According to DFT-r2SCAN, cleavage on the (110) plane of BeSe (F-43m) (cut between atomic planes 1.83 Å apart, with Be and Se outermost on both sides) has a rigid decohesion energy at an opening of 1.05 Å of 1.301 J/m^2, a rigid decohesion energy at an opening of 1.4 Å of 1.618 J/m^2, a rigid decohesion energy at an opening of 1.9 Å of 1.876 J/m^2, a rigid decohesion energy at an opening of 2.6 Å of 2.034 J/m^2, a rigid decohesion energy at an opening of 3.6 Å of 2.102 J/m^2 and an unrelaxed cleavage energy at full separation of 2.122 J/m^2.
At the DFT-r2SCAN level, (10-10) cleavage with O occupying interstitial sites on the fracture plane in tantalum nitride (P-6m2, #187) (WC structure type, 2.95 O/nm² = 1 per 4 primitive 2D cells, no net cell charge, interplanar spacing at the cut 1.70 Å, terminations N and Ta on the two faces) (remark: r2SCAN probably overstates the clean faces' magnetism) shows a rigid decohesion energy at an opening of 0.25 Å of 0.669 J/m^2, a rigid decohesion energy at an opening of 0.45 Å of 1.658 J/m^2, a rigid decohesion energy at an opening of 0.65 Å of 2.670 J/m^2, a rigid decohesion energy at an opening of 0.9 Å of 3.742 J/m^2, a rigid decohesion energy at an opening of 1.4 Å of 4.869 J/m^2 and a rigid decohesion energy at an opening of 2.2 Å of 5.335 J/m^2.
According to DFT-r2SCAN, brittle cleavage along a (111) sheet of P solutes occupying Si lattice sites in silicon (Fd-3m, #227) (P coverage of the plane 7.8 atoms nm⁻² or 1 per primitive 1×1 cell, no net cell charge, cleavage through a 2.36 Å interlayer gap) has a rigid decohesion energy at an opening of 0.25 Å of 0.279 J/m^2, a rigid decohesion energy at an opening of 0.33 Å of 0.421 J/m^2, a rigid decohesion energy at an opening of 0.45 Å of 0.629 J/m^2, a rigid decohesion energy at an opening of 0.65 Å of 0.879 J/m^2, a rigid decohesion energy at an opening of 0.9 Å of 1.085 J/m^2 and a rigid decohesion energy at an opening of 1.4 Å of 1.295 J/m^2.
According to DFT-r2SCAN, (100) cleavage with F occupying interstitial sites on the fracture plane in copper (Fm-3m, #225) (1 F per 4 primitive in-plane unit cells (planar density 3.92 × 10¹⁴ cm⁻²), electrically neutral cell, fracture plane between layers initially 1.79 Å apart) has a rigid decohesion energy at an opening of 2.2 Å of 1.820 J/m^2 and an unrelaxed cleavage energy at full separation of 1.992 J/m^2.